First-principles data

According to PBE0, Ba2ZrS4 (I4/mmm) (on the r2SCAN+rVV10 structure) has a computed least direct gap of 2.18 eV.